DFT results

## paraelectric SbSI (Pnma)
r²SCAN+rVV10 results
magnetic moment per atom: 0.00 μB per atom

## CaCd7O8 (P-6m2)
HSE06 results
magnetic moment per atom: 0.00 μB per atom

## Fe7Al(PO4)8 (P1)
r²SCAN+U results
remark: the magnetic order is undecided
magnetic moment per atom: 0.10 μB per atom

## beta-Ga2Se3 (Cc)
r2SCAN results
magnetic moment per atom: 0.00 μB per atom

## antiperovskite Mn3CuN
r2SCAN results
remark: the magnetic order is undecided
magnetic moment per atom: 2.14 μB per atom

## CsCr3O8 (Pnma)
r²SCAN+U results
magnetic moment per atom: 0.00 μB per atom

## RbCuTe3 (P-1)
r2SCAN results
magnetic moment per atom: 0.00 μB per atom

## hexagonal BaTiO3 (P63/mmc)
HSE06 results
magnetic moment per atom: 0.00 μB per atom

## Li2Pt3Si (R-3m)
r2SCAN results
magnetic moment per atom: 0.00 μB per atom

## BaErAuTe3 (Cmcm)
r²SCAN+rVV10 results
remark: 4f moments left out
magnetic moment per atom: 0.00 μB per atom

## LiCuTe (F-43m)
r²SCAN+rVV10 results
magnetic moment per atom: 0.00 μB per atom

## CaPd4Ge2 (P42/mnm)
r2SCAN results
magnetic moment per atom: 0.00 μB per atom

## GaNb3O9 (Pmc21)
r²SCANh results
magnetic moment per atom: 0.00 μB per atom

## La3MgBi5 (P63/mcm)
PBEsol results
magnetic moment per atom: 0.00 μB per atom

## K6HgSe4 (P63mc)
r²SCAN+rVV10 results
magnetic moment per atom: 0.00 μB per atom

## WCo3 (P-6m2)
r2SCAN results
magnetic moment per atom: 0.00 μB per atom